Simulation summary

BLYP gives PdAuSnBi (112̄0) in P3m1, #156 (8.6 Å film) a work function of 3.9 eV.
r²SCAN gives NiAgF₂ (112̄0) in R3̄m, #166 (5.8 Å film) a surface energy of 0.8 J/m².
sX-LDA gives the point defect Cl_O in Fr₂NiO₂ in I4/mmm, #139 (1 in 10) a calculated gap between filled and empty levels of 1.865 eV, a net spin moment of the cell of 9.001 μB and a largest spin moment on one atom of 1.655 μB.
GGA-PBEsol predicts that HfPd₂Cu in I4/mmm, #139 has an elastic constant C13 of 149.3 GPa, an elastic constant C33 of 277.9 GPa, an elastic constant C44 of 89.06 GPa, a Poisson's ratio (Hill average) of 0.328, a longitudinal speed of sound in a polycrystal of 4.751 km/s and a transverse speed of sound in a polycrystal of 2.403 km/s.
r²SCAN predicts that the point defect Tl_In (4-fold site) in MgSnIn₄S₈ in R3m, #160 (1 in 8) has a density of states within about 0.4 eV of the Fermi level of 0.094 states/eV per atom.
r²SCAN gives NiPt₃Pd₈Tl₄ in I4/mmm, #139 a density of states within about 0.4 eV of the Fermi level of 0.722 states/eV per atom, a spin polarisation near the Fermi level of -20.60 %, a largest spin moment on one atom of 0.964 μB and an energy of mixing from PtPd2Tl and NiPd2Tl in the P4/mmm structure of -1.49 meV/atom.
HSE06 predicts that VPd (100) in Pnma, #62 (13.8 Å film) has a calculated band gap of 0.0 eV.
r²SCAN gives Pt₂Co₅Rh₃Ni₆ in C2, #5 a magnetic moment of 1.1 μB per atom.
WC gives PdPt₃Se₈ in R3̄, #148 a density of states within about 0.4 eV of the Fermi level of 0.608 states/eV per atom.
AM05 predicts that the point defect Hf_Sb in permingeatite (Cu₃SbSe₄) (1 in 4) has a density of states within about 0.4 eV of the Fermi level of 0.426 states/eV per atom.
GGA-PBEsol gives the point defect V_Pb⁰ in YbCuPbSe₃ in Cmcm, #63 (36-atom cell) (remark: doubtful) a density of states within about 0.4 eV of the Fermi level of 2.159 states/eV per atom.
r²SCAN gives Ru2CoAg in P3m1 a lowest optical phonon at the zone centre (negative if imaginary) of 64.79 cm⁻¹.
GGA-PBEsol gives Zr₄N₅ in I4/m, #87 (remark: without LO-TO splitting) a highest zone-center phonon of 570 cm⁻¹.
GGA-PBEsol predicts that Nb substituting for Ca in CaAl2O4 in P21/m (1 in 4) has a net spin moment of the cell of 1 μB and a largest spin moment on one atom of 0.585 μB.
GGA-PBEsol predicts that the point defect W_Ge in D019 Mn₃Ge (1 in 6) (remark: doubtful) has a density of states within about 0.4 eV of the Fermi level of 1.027 states/eV per atom, a spin polarisation near the Fermi level of 0.45 %, a net spin moment of the cell of 1.158 μB and a largest spin moment on one atom of 1.694 μB.
r²SCAN gives the point defect Te_Sc in thortveitite (scandium disilicate) (1 in 8) a net spin moment of the cell of 1 μB and a largest spin moment on one atom of 0.295 μB.
r²SCAN gives the (010) surface of MgYRh in Pnma (8.1 Å film) a mean distance to the nearest neighbour of 2.678 Å, a distance between the film's outermost nuclei of 6.401 Å and a shortest distance between two atoms of 2.594 Å.
r²SCAN predicts that the point defect Cu_Hg (next to 2 Se and 2 Te) in ordered Cd₀.₆Hg₀.₄Se₀.₈Te₀.₂ in P1, #1 (1 in 6) (remark: doubtful: the moment doesn't fit the electron count, so bands are partly filled on this k-mesh) has a net spin moment of the cell of 0.572 μB and a largest spin moment on one atom of 0.141 μB.
r²SCAN+SOC predicts that the point defect Mg_Ti in TiRh₇ in Fm3̄m, #225 (1 in 4) (remark: doubtful) has a substitution energy of 1.3 eV.
GGA-PBEsol gives SrMg2SnSi in I4mm a bulk modulus of 47 GPa.
GGA-PBEsol predicts that FeNi₂B₂ in C2/m, #12 has a density of 7.598 g/cm³, a mean distance to the nearest neighbour of 1.969 Å, a mean distance from Fe to its 4 nearest neighbours of 2.033 Å and a mean distance from Ni to its 4 nearest neighbours of 2.133 Å.
HSE06@PBE predicts that a 2D form of GeBiSbTe₄ in C2/m, #12 (1 layer) has an electron affinity of 4.0 eV.
HSE06 predicts that LuMn₂Ge₂ (100) in I4/mmm, #139 (3.8 Å film) (remark: doubtful: it includes the strain energy of another functional's geometry) has a surface energy of 1.3 J/m².
r²SCAN predicts that the point defect V_N⁰ (site 2 of 2) in Hf₈Ga₂C₃N₃ in P3̄m1, #164 (48-atom cell, from the pure elements) has a formation energy of 4.3 eV.
r²SCAN gives Ca substituting for Sr in SrNi2Si2N in I4/mmm (1 in 5) a density of states within about 0.4 eV of the Fermi level of 0.338 states/eV per atom.
MS2 predicts that the point defect Sᵢ⁰ in Sc₈P₃Te₃S in R3̄m, #166 (30-atom cell, from the pure elements) (remark: doubtful: it includes the strain energy of another functional's geometry) has a formation energy of -4.5 eV.
GGA-PBEsol gives NbMo₂Pt in Ama2, #40 a density of states within about 0.2 eV of the Fermi level of 1.194 states/eV per atom, a shear modulus (Hill average) of 97.01 GPa, a Young's modulus (Hill average) of 259.1 GPa, a Poisson's ratio (Hill average) of 0.335, a longitudinal speed of sound in a polycrystal of 5.567 km/s and a transverse speed of sound in a polycrystal of 2.772 km/s.
LDA gives NbFe₂In (110) in Fm3̄m, #225 (6.4 Å film) a work function of 4.6 eV.
OFR2 predicts that the point defect Cd_Co in Co₂ZrSi₂ in I4/mmm, #139 (25% Cd) has a density of states within about 0.4 eV of the Fermi level of 0.599 states/eV per atom.
r²SCAN+rVV10 predicts that Pt₃Ni (110) in Pmmm, #47 (4.4 Å film) has a density of states within about 0.2 eV of the Fermi level of 1.128 states/eV per atom and a largest spin moment on one atom of 1.182 μB.
GGA-PBEsol predicts that Pb2Cd2SnSe5 in R-3m has a formation energy of -0.5 eV per atom.
GGA-PBEsol gives SnSi4C in Imm2 a density of states within about 0.4 eV of the Fermi level of 0.248 states/eV per atom.